Task: estimate the r²SCAN+rVV10 result for Rb2PtCl4F2 (I4/mmm).
Answer: per-atom electron population of the occupied F(2p) states 5.6 and VBM-referenced center of mass of the occupied F 2p partial DOS -2.91 eV

Task: estimate the r2SCAN meta-GGA result for SrGa2AlGe (Imm2).
Answer: nearest-neighbour Ga–Ge distance 2.57 angstrom, shortest Ga–Ga bond length 2.58 angstrom, nearest-neighbour Al–Ge distance 2.62 angstrom and nearest-neighbour Sr–Ga distance 3.39 angstrom

Q: What does r2SCAN meta-GGA give for Ba2EuPaO6 (P21/c)?
A: The opposite-spin valence band edge below the VBM is 0.71 eV and the energy of the other spin channel's band edge above the conduction band minimum is 2.62 eV.

Q: What does r²SCAN+rVV10 give for Cs3NaU2Te6 (C2/m)?
A: The net magnetization is 0.3 μB/atom.

Q: What does r²SCAN+rVV10 give for Rb2LiNbS4 (P-1)?
A: The nearest-neighbour Nb–S distance is 2.26 angstrom, the nearest-neighbour Li–S distance is 2.38 angstrom and the nearest-neighbour Rb–S distance is 3.28 angstrom.

Q: What does r2SCAN meta-GGA give for KPO3 (Pnma)?
A: The average Bader charge of K is 0.90 e, the average Bader charge of P is 3.85 e and the average Bader charge of O is -1.58 e.

Q: What does r²SCAN+rVV10 give for BaAgSb (P-6m2)?
A: The hole effective mass in the ab plane is 0.13 m_e and the hole effective mass along the c axis is 0.65 m_e.

Task: estimate the r²SCAN+U+rVV10 result for KMgVBr6 (C2/c).
Answer: saturation magnetic polarisation J_s 0.084 T